Computed values

- Ni/Ta(110) (single adatom, 1.5% biaxial tensile strain): RPBE (remark: not checked against measurements) adatom migration barrier for hopping in the most favorable direction 0.479 eV
- isolated Na atom on H–Si(111) with one H bonded to every outermost Si atom: rev-vdW-DF2 (remark: the same calculation in r2SCAN+rVV10 missed its lab check on barriers) adatom migration barrier for hopping in the most favorable direction 0.151 eV
- phosphorus adatom on silver (111): RPBE (remark: the same calculation in r2SCAN+rVV10 missed its lab check on barriers) adatom migration barrier for hopping in the most favorable direction 0.110 eV
- a single Bi adatom on Ru(10-10): r²SCAN+rVV10 (remark: this method missed its lab check on barriers; the slab's magnetism may be an artefact) adatom migration barrier for hopping in the most favorable direction 0.340 eV, second-lowest directional hopping barrier for surface diffusion 1.135 eV
- magnesium adatom on gold (111): RPBE (remark: the same calculation in r2SCAN+rVV10 missed its lab check on barriers) adatom migration barrier for hopping in the most favorable direction 0.036 eV, adatom–substrate atom exchange barrier 0.304 eV
- antimony adatom on palladium (111): PBEsol (remark: the same calculation in r2SCAN+rVV10 missed its lab check on barriers) adatom migration barrier for hopping in the most favorable direction 0.140 eV